DFT results

At the hybrid DFT (HSE06) level, Ba24O72Pt3Ti20Zr in P3m1 shows a calculated band gap with spin-orbit coupling of 3.36 eV.
According to r2SCAN+U, a (0 0 1)-oriented surface of double perovskite Ba2MoNiO6 in Fm-3m (on: anion) has an adsorption energy of H on an anion of -0.57 eV.
According to r2SCAN+rVV10, BiBr6Li3 in C2/m has a bulk modulus of 20 GPa.
According to DFT (r2SCAN), K16Na16ZrO3(TeO3)15 in P3 has a volume of 17.7 Å³/atom.